HSE06 predicts that the (Ga<sub>Al</sub>–Mg<sub>Al</sub>) defect complex in α-Al<sub>2</sub>O<sub>3</sub> (charge 0, spin 1/2, about C1 symmetry, nucleus: O with 4 Al at 1.88 to 2.03 Å, 2.48 Å from the atom with the most spin) has a site-projected net spin of p character (PAW sphere) of 0.131 electrons.

HSE06 gives the (Ga<sub>Ge</sub>–V<sub>O</sub>) defect complex in rutile GeO<sub>2</sub> (#136) (charge 0, spin 1/2, about Cs symmetry, nucleus: O with 3 Ge at 1.87 to 1.93 Å, 1.93 Å from the atom with the most spin, mean of 2 alike) (remark: this charge is never the stable one) a site-projected net spin of p character (PAW sphere) of 0.037 electrons.

HSE06 gives Al on Hf's site next to interstitial Li in monoclinic HfO2 (P21/c) (charge +1, spin 1/2, about C1 symmetry, nucleus: O with 3 Hf at 2.09 to 2.17 Å and 1 O at 2.17 Å, 2.17 Å from the atom with the most spin) a site-projected net spin of p character (PAW sphere) of 0.380 electrons.

HSE06 gives Ca on Zr's site next to N on O's site in monoclinic ZrO2 (P21/c) (charge +2, spin 1/2, on the O site with 3 Zr at a mean 2.09 Å, about C1 symmetry, nucleus: O with 1 N at 1.37 Å and 3 Zr at 2.27 to 2.39 Å, 1.37 Å from the atom with the most spin) a site-projected net spin of p character (PAW sphere) of 0.080 electrons.